DFT results

Crystal; System; Method; Displacement of the most displaced sheet atom [Å]; net spin magnetisation [Bohr magnetons]
isolated HF molecule on unsupported graphene with a V6 pore (one hexagon removed) lined by 6 N atoms in place of C; in its physisorption well; r2SCAN+rVV10; 0.03; 0.00